1. SrYInSnO6 (R3): MACE-MPA-0 (machine-learned potential) shear modulus (Hill average) 51.67 GPa, Young's modulus (Hill average) 136.2 GPa, elastic constant C11 220.7 GPa, elastic constant C12 104.7 GPa, elastic constant C13 80.00 GPa, elastic constant C33 168.0 GPa
2. CuPt-ordered Ga2PAs (R3m): MS0 calculated smallest direct gap 1.398 eV; vs experiment: GaP0.5As0.5 (alloy, F-43m): smallest direct gap 2.04 eV (polycrystal, 1e+17 carriers per cm³, 300 K, electroreflectance)